Computed values

Al4N3P [Amm2, no. 38], neutral V_N defect (site 1 of 2), 32-site supercell by DFT-PBEsol → density of states N(E) averaged over approximately EF ± 0.4 eV 0.126 states/eV per atom
LaSbTe [P4/nmm, no. 129], neutral Sb_Te defect, 24-site supercell by AM05 (remark: doubtful) → density of states N(E) averaged over approximately EF ± 0.4 eV 0.306 states/eV per atom
Pt2Ni2GeSi3 [P4mm, no. 99], Sb_Si defect (next to 4 Ge, 5 Ni and 1 Pt), -2% (001) epitaxial strain, dopant fraction 1/12 by DFT-r2SCAN → density of states N(E) averaged over approximately EF ± 0.4 eV 0.322 states/eV per atom
cubic Laves phase Au2Bi, neutral Bi_Au defect, 24-site supercell by optB88-vdW (remark: doubtful) → density of states N(E) averaged over approximately EF ± 0.4 eV 0.362 states/eV per atom
Zn2Al5 [C2/m, no. 12], neutral Zn_i defect, 35-site supercell by rSCAN → density of states N(E) averaged over approximately EF ± 0.4 eV 0.340 states/eV per atom
Na2Ti2Sb2O [I4/mmm], neutral Na vacancy, 35-atom cell by DFT (LDA) → density of states N(E) averaged over approximately EF ± 0.4 eV 0.502 states/eV per atom
FeCoNi [I4mm, no. 107], Al_Co defect, 1 of 9 replaced by DFT-PBEsol → density of states N(E) averaged over approximately EF ± 0.4 eV 1.054 states/eV per atom, spin polarization ratio near the Fermi energy -44.35 %, net spin magnetic moment per cell 39.46 μB, largest atomic spin magnetic moment 2.440 μB
Zr2Ir [I4/mcm, no. 140] by DFT-PBEsol → density of states N(E) averaged over approximately EF ± 0.4 eV 1.127 states/eV per atom
CdI2-type PtSe2 by PBE+D3(BJ) → density of states N(E) averaged over approximately EF ± 0.4 eV 0.263 states/eV per atom
Cd3S2Se [I4/mmm], As substituting for S, 25% As by DFT-PBEsol → density of states N(E) averaged over approximately EF ± 0.4 eV 0.324 states/eV per atom
Si2CGe [P3m1, no. 156], B_C defect (site 1 of 2), 1 of 8 replaced by GFN1-xTB (tight binding) → density of states N(E) averaged over approximately EF ± 0.4 eV 0.094 states/eV per atom
SnSb2S2Te2 [R-3m], neutral Sn-on-Te antisite, 28-atom cell by DFT-PBEsol → density of states N(E) averaged over approximately EF ± 0.4 eV 0.338 states/eV per atom
CoNi3Si8 [Pm-3m] by DFT (LDA) (remark: doubtful) → density of states N(E) averaged over approximately EF ± 0.4 eV 0.160 states/eV per atom
PdNiSi [P-62m, no. 189] by DFT-PBEsol → density of states N(E) averaged over approximately EF ± 0.4 eV 0.234 states/eV per atom
SnGe [P-3m1] by DFT-r2SCAN → density of states N(E) averaged over approximately EF ± 0.4 eV 0.470 states/eV per atom
CaCo2P2 [I4/mmm, no. 139], neutral V_Ca defect, 25-site supercell by DFT-r2SCAN → density of states N(E) averaged over approximately EF ± 0.4 eV 0.474 states/eV per atom, spin polarization ratio near the Fermi energy 22.87 %, net spin magnetic moment per cell 6.245 μB, largest atomic spin magnetic moment 0.655 μB